DFT results

formula  space group  case  method  remark  WF [eV]
orthorhombic C2Nb2Zr  No. 71  (100) surface, 6.4 Å thick layer  HSE06  -  3.31
tetragonal Pd3Ta2  No. 139  (110) surface, 6.0 Å thick layer  HSEsol  -  4.42
W2Mo3  -  (110) film, about 9 Å thick, with Co for the outermost Mo  HSE06  doubtful: the result may owe much to the strain of another method's geometry  4.28
NbSe5  Cmcm  sheet, 1 layer  BEEF-vdW  doubtful  4.52
tetragonal gadolinium chromate(V)  No. 141  (110) surface, 10.1 Å thick layer  r²SCAN  -  5.04
tetragonal Au2RhY  No. 119  (100) surface, 6.2 Å thick layer  LDA  -  3.87
tetragonal BaBiSbZn  No. 139  (100) surface, 9.1 Å thick layer  HSE06  -  3.63
Sb3Se4  C2/m  sheet, 1 layer  r²SCAN+D3(BJ)  -  4.61
rhombohedral Ag2Ca4GaZn  No. 166  (11-20) surface, 12.8 Å thick layer  HSE06  -  3.09
AgLaPb  -  (11-20) surface slab, about 7 Å thick, with gold in place of the outermost silver  r²SCAN  -  3.72
hexagonal IrScY  No. 189  (10-10) surface, 6.1 Å thick layer  vdW-DF-C09  -  2.39
Heusler AlPd2Ti  No. 225  (110) surface, 6.6 Å thick layer  r²SCAN  -  4.21